{"compound": "CaFeRhP2", "space_group": "I-4m2", "method": "PBEsol", "density [g/cm^3]": 5.933, "average nearest-neighbor distance ⟨dNN⟩ [Å]": 2.429, "lattice parameter a [Å]": 3.885, "c [Å]": 9.670, "average distance from the Fe site to its 4 nearest neighbors [Å]": 2.285}
{"compound": "Al4Co2Mn", "space_group": "#166", "method": "PBEsol", "density [g/cm^3]": 5.102, "average nearest-neighbor distance ⟨dNN⟩ [Å]": 2.416, "lattice parameter a [Å]": 4.053, "c [Å]": 19.27, "average distance from the Co site to its 11 nearest neighbors [Å]": 2.550}
{"compound": "InV4C2As", "space_group": "#187", "method": "r2SCAN", "density [g/cm^3]": 6.924, "average nearest-neighbor distance ⟨dNN⟩ [Å]": 2.210, "lattice parameter a [Å]": 3.056, "c [Å]": 12.38, "average distance from the In site to its 12 nearest neighbors [Å]": 2.985}
{"compound": "MgSiS3", "space_group": "#15", "method": "r2SCAN", "density [g/cm^3]": 2.477, "average nearest-neighbor distance ⟨dNN⟩ [Å]": 2.189, "lattice parameter a [Å]": 11.87, "cell length b [Å]": 11.12, "c [Å]": 6.204, "∠(a, c) of the conventional cell [°]": 103.2}
{"compound": "YSc2P3", "space_group": "I4/mmm", "method": "PBEsol", "density [g/cm^3]": 3.857, "average nearest-neighbor distance ⟨dNN⟩ [Å]": 2.634, "lattice parameter a [Å]": 3.813, "c [Å]": 16.09, "average distance from the P site to its 6 nearest neighbors [Å]": 2.692}
{"compound": "Nb4Ta2Al", "space_group": "#12", "method": "r2SCAN", "density [g/cm^3]": 10.17, "average nearest-neighbor distance ⟨dNN⟩ [Å]": 2.805, "lattice parameter a [Å]": 10.22, "cell length b [Å]": 3.431, "c [Å]": 7.225, "∠(a, c) of the conventional cell [°]": 101.3}
{"compound": "BaLiSeF", "space_group": "P4/nmm", "method": "PBEsol", "density [g/cm^3]": 4.831, "average nearest-neighbor distance ⟨dNN⟩ [Å]": 2.594, "lattice parameter a [Å]": 4.250, "c [Å]": 9.219, "average distance from the Li site to its 8 nearest neighbors [Å]": 2.792}
{"compound": "Al6Sb5As", "space_group": "#8", "method": "r2SCAN", "density [g/cm^3]": 4.129, "average nearest-neighbor distance ⟨dNN⟩ [Å]": 2.588, "lattice parameter a [Å]": 7.467, "cell length b [Å]": 12.94, "c [Å]": 7.467, "∠(a, c) of the conventional cell [°]": 109.4}